{"compound": "c-Si", "system": "vacancy–F defect pair (V_Si–F_i), charge state 0, total spin 1/2, point group approx. Cs", "method": "r²SCAN on HSE06 geometries", "combined contribution of all fluorine atoms to the net spin magnetisation [electrons]": 0.04, "combined contribution of all silicon atoms to the net spin magnetisation [electrons]": 0.96}
{"compound": "reaction Al(EtCp)Cl* → Al(EtCp)* + Cl* on Al/Co-terminated CoAl(110)", "method": "optB88-vdW//rev-vdW-DF2", "remark": "the same calculation in rev-vdW-DF2 missed its lab check; the barrier may be too low, as DFT didn't follow the whole path", "activation energy from the adsorbed reactant [eV]": 0.92}
{"compound": "nitrogen substituting for oxygen in amorphous gallium zinc oxide with Ga:Zn = 1:5", "system": "O site, pre-defect bonds 1.82/1.84 Å to Ga and 1.98 Å to Zn, E_F = E_C, vs. ½N2 and ½O2", "method": "r2SCAN", "remark": "a learned potential made the glass; not checked against measurements, and a related check on crystals missed; a single hole may be bound too weakly; one site in one model", "energy required to form the defect in charge state 0 [eV]": 4.62}
{"compound": "α-quartz SiO2", "system": "Mg–vacancy defect pair (MgSi–VO), charge -1, spin 1/2, about C1 symmetry, nucleus: Mg with 3 O at 1.82 to 1.85 Å, part of the defect, 3.22 Å from the atom with the most spin", "method": "PBEsol on HSE06 geometries", "remark": "the isotropic part lacks core polarization", "isotropic hyperfine constant a(²⁵Mg) [MHz]": -3.90, "anisotropic ²⁵Mg hyperfine coupling constant b (A∥ = a + 2b) [MHz]": -0.76}
{"compound": "SrHgPb", "space_group": "P63mc", "system": "r2SCAN structure", "method": "r2SCAN", "specific Sharvin conductance, (0001) plane [×10¹⁵ S/m²]": 0.0776, "specific Sharvin conductance, (10-10) plane [×10¹⁵ S/m²]": 0.0888, "specific Sharvin conductance, (11-20) plane [×10¹⁵ S/m²]": 0.0884, "specific Sharvin conductance, (10-11) plane [×10¹⁵ S/m²]": 0.0866}
{"compound": "pair of neutral Na and Y atoms in vacuum", "system": "lowest-lying state found, unrestricted orbitals", "method": "scalar-relativistic r²SCAN", "expectation value of the total spin-squared operator S² at r = 1.8 Å": 2.06, "expectation value of the total spin-squared operator S² at r = 2 Å": 2.10, "expectation value of the total spin-squared operator S² at r = 2.2 Å": 2.13, "expectation value of the total spin-squared operator S² at r = 2.4 Å": 2.15, "expectation value of the total spin-squared operator S² at r = 2.6 Å": 2.18, "expectation value of the total spin-squared operator S² at r = 2.8 Å": 2.19}
{"compound": "CH3C(CH3)NC(CH3)N* → CH3C(CH2)NC(CH3)N* + H* on Al/Ni-terminated NiAl(110)", "method": "rev-vdW-DF2", "length of the breaking C-H bond in the transition state [Å]": 1.69, "absolute value of the transition-state imaginary frequency, frozen slab [cm⁻¹]": 500, "Q_ads^TS (Bader, net) [e]": -1.46, "ZPE correction to E_a,fwd [eV]": -0.19}
{"compound": "gas-phase reaction Zn(C2H5)(acac) → Zn(acac) + C2H5", "system": "acac: acetylacetonate", "method": "a collision-limit estimate on CCSD(T)//PBE0-D3(BJ) with Lindemann falloff", "remark": "not checked against measurements", "log10 of the upper limit to the rate constant in s⁻¹ at 300 °C in 100 Pa of N2": -7.4}